Task: estimate the transition-state theory on r²SCAN+rVV10 result for the reaction SiH3CH3(g) → SiH3* + CH3* (dissociative adsorption) at the two atoms of one dimer (bare Si and bare Si) on H-terminated Si(001)-(2×1) except at the reaction site (2.36 nm² cell) (remark: this method missed its lab check on barriers).
Answer: log₁₀ of the first-order rate constant for reaction from the adsorbed state, in s⁻¹, at 800 °C 6.8 and log₁₀ of the first-order rate constant for reaction from the adsorbed state, in s⁻¹, at 1000 °C 7.7

Q: What does transition-state theory on ωB97M-V//r²SCAN+rVV10 give for the reaction O-Mo(NtBu)2(NMe2)* + H2S → O-Mo(NtBu)2(SH)* + HNMe2 (co-reactant's ligand exchange; following O-H* + Mo(NtBu)2(NMe2)2 → O-Mo(NtBu)2(NMe2)* + HNMe2; the grafted Mo is bonded to one O of the surface) on α-cristobalite SiO2(101) surface with a single-silanol density of 4.9 nm⁻² (1.63 nm² cell) (remark: r2SCAN+rVV10 missed its lab check on barriers; the products lie above the transition state)?
A: The log10 k_int (k_int in s⁻¹, from an intermediate) at 300 °C is 6.0 and the log10 k_int (k_int in s⁻¹, from an intermediate) at 400 °C is 6.9.